Computed values

Task: estimate the MACE-MPA-0+D3(BJ) (machine-learned potential) result for fluorite-type strontium chloride in Fm-3m.
Answer: lowest optical phonon frequency at Γ (imaginary shown as negative) 135.1 1/cm

Q: What does r2SCAN meta-GGA give for trigonal RbNiAsF6 in P3?
A: The lowest optical phonon frequency at Γ (imaginary shown as negative) is 62.67 1/cm.

Task: estimate the r2SCAN meta-GGA result for orthorhombic Ba4BiAsO8 in Cmmm.
Answer: lowest optical phonon frequency at Γ (imaginary shown as negative) 15.21 1/cm

Q: What does DFT (PBEsol) give for orthorhombic Cs2Cu2Cl2IBr in Amm2 (+4.5% uniaxial strain along [001])?
A: The lowest optical phonon frequency at Γ (imaginary shown as negative) is 34.90 1/cm.

Q: What does MACE-MPA-0 (machine-learned potential) give for orthorhombic SrPdZn2In intermetallic in Imm2?
A: The lowest optical phonon frequency at Γ (imaginary shown as negative) is 66.13 1/cm.

Q: What does MACE-MPA-0 (machine-learned potential) give for rhombohedral gallium cobalt fluoride (GaCoF6) in R-3?
A: The lowest optical phonon frequency at Γ (imaginary shown as negative) is 97.07 1/cm.

Task: estimate the DFT (PBEsol) result for AgCuCdSiSe4 in I-4.
Answer: lowest optical phonon frequency at Γ (imaginary shown as negative) 32.49 1/cm

Task: estimate the DFT (PBEsol) result for tetragonal Zr4Hf4SiGe3 in I4mm (on the lattice of Zr4Ti4SiGe3).
Answer: lowest optical phonon frequency at Γ (imaginary shown as negative) 64.55 1/cm